Computed values

[one-shot HSE06 on r²SCAN+rVV10 orbitals and geometries] a free-standing (011) film of 4 cation layers cut from polar orthorhombic (Pca21) ZrO2, polar axis c, with 1 × (OH⁻ added on the positive face and H⁺ added on the negative face) per 38 Å² cell (remark: not checked against measurements; sensitive to the arrangement of H; the k-mesh can miss a band edge): ionisation energy of the positively polarised face = 7.74 eV, IE of the P⁻ face = 6.69 eV, EA (positive polar face) = 2.53 eV, electron affinity (EA) on the face with negative polarisation charge = 1.48 eV, computed band gap (counting any surface states) = 5.21 eV
[r²SCAN+rVV10] freestanding HfO2 membrane with (210) faces and 3 cation layers, derived from the antipolar orthorhombic Pbca polymorph, Miller indices referred to a 10.0 × 5.2 × 5.0 Å cell, clean surface (remark: not checked against measurements; it may have no barrier to the lower form; only metastable; the k-mesh can miss a band edge): surface ionization potential on the side where the vacuum level lies higher = 5.22 eV, surface ionization potential on the side where the vacuum level lies lower = 5.19 eV, EEA on the high-vacuum-level side of the film = 1.91 eV, depth of the conduction band minimum below the lower of the two surface vacuum levels = 1.88 eV, computed band gap (counting any surface states) = 3.31 eV
[r²SCAN+rVV10] substrate-free Hf0.5Zr0.5O2 film 5 cation layers thick, cut parallel to the (101) plane of the tetragonal P42/nmc crystal, orientation given in the axes of a 3.6 × 3.6 × 5.2 Å cell, Hf planes alternating with Zr planes, 3 H2O per surface, in-plane cell area 45 Å² (remark: not checked against measurements; it may have no barrier to the lower form; sensitive to the arrangement of H; only metastable; the k-mesh can miss a band edge): surface ionization potential on the side where the vacuum level lies higher = 6.52 eV, surface ionization potential on the side where the vacuum level lies lower = 6.23 eV, EEA on the high-vacuum-level side of the film = 1.55 eV, depth of the conduction band minimum below the lower of the two surface vacuum levels = 1.26 eV, computed band gap (counting any surface states) = 4.97 eV